Computed values

1. monoclinic HfO₂, Hᵢ–N_O center, lowest-energy structure taken separately for each charge: r²SCAN (remark: not checked against measurements) defect relaxation volume in charge state +2 at E_F = E_VBM 2.7 Å³, defect relaxation volume in charge state +2 at E_F = E_CBM 4.4 Å³, strain derivative of the defect formation energy, dE_f/dε, for biaxial tension in the (001) plane, q = +2, E_F at the VBM -39 meV/%, formation energy strain slope, uniaxial tension ∥ [100], q = +2, E_F − E_VBM = 0 26 meV/%